Computed values

Pt5TlSi in P4/mmm, No. 123, neutral native Pt interstitial, biaxially strained by +2.25% in the (001) plane (ordered-cell indices), supercell of 28 atoms by PBEsol → density of states within about 0.4 eV of the Fermi level 0.458 states/eV per atom
CoNi3Al4 in Im-3m, No. 229, Sn on the Al site, 1-in-16 replacement by r2SCAN → density of states within about 0.4 eV of the Fermi level 0.363 states/eV per atom, spin polarisation near the Fermi level -12.61 %, net spin moment of the cell 6.133 μB, largest spin moment on one atom 1.222 μB
In2AlN2P in P3m1, No. 156, As on the P site (next to 3 Al and 1 In), 1-in-6 replacement by PBEsol → density of states within about 0.4 eV of the Fermi level 0.080 states/eV per atom
TaNbS2Se2 in P-6m2, Sb substituting for Nb, 1 in 4 by PBE+D3(BJ) → density of states within about 0.4 eV of the Fermi level 0.534 states/eV per atom